DFT results

When SrRuFeO6 (space group P-31c) (-4.5% biaxial strain in the (0001) plane, other dimensions held) is calculated with DFT-PBEsol (remark: doubtful), the average in-plane stress (tensile positive) is -17.93 GPa.
We ran DFT-PBEsol on WInN<sub>3</sub> (space group Pmc2<sub>1</sub>, orthorhombic) (+3% biaxial strain in the (001) plane) (remark: doubtful) and found that its average in-plane stress (tensile positive) is 4.539 GPa.
We ran DFT-r2SCAN on Al<sub>3</sub>B<sub>2</sub>Sb<sub>5</sub> (space group I-4m2, tetragonal) (-4.5% biaxial strain in the (001) plane) and found that its average in-plane stress (tensile positive) is -6.292 GPa.
When Ge<sub>6</sub>SnSi<sub>3</sub>C<sub>6</sub> (space group Pm, monoclinic) (+2% biaxial strain in the (001) plane) is calculated with DFT-PBEsol, the average in-plane stress (tensile positive) is 6.536 GPa.
We ran DFT-PBEsol on MnRhCoSi (space group F-43m) (-3% biaxial strain in the (001) plane) (remark: doubtful) and found that its average in-plane stress (tensile positive) is -4.535 GPa.
We ran DFT-PBEsol on Hg<sub>2</sub>Cd<sub>5</sub>STe<sub>6</sub> (space group Cm, monoclinic) (+2.4% biaxial strain in the (001) plane, other dimensions held) and found that its average in-plane stress (tensile positive) is 2.102 GPa.
When Sn<sub>4</sub>ZnAlIn<sub>4</sub>Mg<sub>2</sub> (space group I222, orthorhombic) (-1.5% biaxial strain in the (010) plane, other dimensions held) is calculated with DFT-PBEsol, the average in-plane stress (tensile positive) is -1.827 GPa.
We ran DFT-r2SCAN on AlIn<sub>2</sub>N<sub>2</sub>As (space group P3m1, trigonal) (-2% biaxial strain in the (0001) plane) and found that its average in-plane stress (tensile positive) is -3.939 GPa.
When sulfur (space group P2<sub>1</sub>/c, monoclinic) (-3.6% biaxial strain in the (100) plane, other dimensions held) is calculated with r2SCAN+D3(BJ), the average in-plane stress (tensile positive) is -1.344 GPa.
When TiMo2TaSi4 (space group Pmm2) (-1.2% biaxial strain in the (100) plane) is calculated with DFT-PBEsol, the average in-plane stress (tensile positive) is -3.559 GPa.
When HgAsSb (space group P3m1, trigonal) (+2% biaxial strain in the (0001) plane) is calculated with mBEEF, the average in-plane stress (tensile positive) is 0.558 GPa.
When InPt<sub>2</sub>Y<sub>2</sub> (space group P4/mbm, tetragonal) (+1.5% biaxial strain in the (001) plane) is calculated with DFT-HSE06, the average in-plane stress (tensile positive) is 2.490 GPa.
When cobalt phosphoselenide (space group P2<sub>1</sub>/c, monoclinic) (+2.4% biaxial strain in the (100) plane, other dimensions held) is calculated with DFT-PBEsol, the average in-plane stress (tensile positive) is 8.603 GPa.
When SnAu<sub>5</sub> (space group R32, rhombohedral) (+3% biaxial strain in the (0001) plane, other dimensions held) is calculated with DFT-HSE06, the average in-plane stress (tensile positive) is 6.601 GPa.
When Ac4SiGeI4 (space group P2/m) (biaxial ε∥ = +1.2%, (001) plane) is calculated with PET-OMat-S+D3(BJ) (machine-learned potential), the average in-plane stress (tensile positive) is 0.566 GPa.
When chromium monosilicide (space group P2<sub>1</sub>3, cubic) (+3% biaxial strain in the (111) plane) is calculated with DFT-r2SCAN, the average in-plane stress (tensile positive) is 11.32 GPa.
When thallium(I) telluride (space group P-3m1, trigonal) (+4.5% biaxial strain in the (0001) plane, other dimensions held) is calculated with DFT-r2SCAN, the average in-plane stress (tensile positive) is 1.803 GPa.
When V<sub>3</sub>HfO<sub>6</sub> (space group R-3, rhombohedral) (-2.4% biaxial strain in the (0001) plane, other dimensions held) is calculated with DFT-PBEsol, the average in-plane stress (tensile positive) is -8.969 GPa.
When In<sub>8</sub>As<sub>7</sub>Sb (space group P-4m2, tetragonal) (+3.6% biaxial strain in the (001) plane) is calculated with DFT-r2SCAN, the average in-plane stress (tensile positive) is 2.357 GPa.
We ran HISS on Cu<sub>3</sub>Ni<sub>2</sub> (space group Immm, orthorhombic) (+2% biaxial strain in the (100) plane, other dimensions held) and found that its average in-plane stress (tensile positive) is 4.426 GPa.
We ran DFT-PBEsol on In6N4PAs (space group P3m1) (+1% biaxial strain in the (0001) plane) and found that its average in-plane stress (tensile positive) is 1.640 GPa.
We ran DFT-PBEsol on Al<sub>3</sub>Cu<sub>3</sub>Ir<sub>2</sub> (space group P3m1, trigonal) (+1.5% biaxial strain in the (0001) plane) (remark: doubtful) and found that its average in-plane stress (tensile positive) is 5.269 GPa.
We ran DFT-PBEsol on Ir<sub>3</sub>ZrY<sub>2</sub> (space group P4/mmm, tetragonal) (+1% biaxial strain in the (001) plane) and found that its average in-plane stress (tensile positive) is 2.287 GPa.
We ran DFT-PBEsol on ZrCaSiGeO<sub>7</sub> (space group P1, triclinic) (-2.4% biaxial strain in the (001) plane, other dimensions held) and found that its average in-plane stress (tensile positive) is -7.325 GPa.
When GaPdY (space group P-62m, hexagonal) (-1.6% biaxial strain in the (0001) plane) is calculated with r2SCAN-L, the average in-plane stress (tensile positive) is -2.467 GPa.
When Sb<sub>2</sub>InSn (space group P4/mmm, tetragonal) (-2% biaxial strain in the (001) plane) is calculated with optB88-vdW, the average in-plane stress (tensile positive) is -2.689 GPa.
We ran MS-PBEl on hexagonal-diamond germanium (space group P6<sub>3</sub>/mmc, hexagonal) (+4.5% biaxial strain in the (11-20) plane) and found that its average in-plane stress (tensile positive) is 5.976 GPa.
We ran DFT-PBEsol on CoOs<sub>4</sub>Hf<sub>5</sub> (space group P4/mmm, tetragonal) (-1.5% biaxial strain in the (001) plane) and found that its average in-plane stress (tensile positive) is -6.412 GPa.
We ran DFT-PBEsol on SnBa<sub>6</sub>O<sub>8</sub> (space group Fm-3m, cubic) (+3% biaxial strain in the (001) plane) and found that its average in-plane stress (tensile positive) is 3.895 GPa.
When PbIn<sub>4</sub>Ge<sub>3</sub>Te<sub>4</sub> (space group Pm, monoclinic) (+2.25% biaxial strain in the (001) plane) is calculated with HSE06+D3(BJ), the average in-plane stress (tensile positive) is 1.479 GPa.
We ran r2SCAN+rVV10 on Ru<sub>2</sub>CoSb (space group Fm-3m, cubic) (+3% biaxial strain in the (111) plane) and found that its average in-plane stress (tensile positive) is 11.22 GPa.
When ZnSc<sub>2</sub>Sb<sub>4</sub> (space group P-4m2, tetragonal) (+1.6% biaxial strain in the (001) plane, other dimensions held) is calculated with DFT-PBEsol, the average in-plane stress (tensile positive) is 2.594 GPa.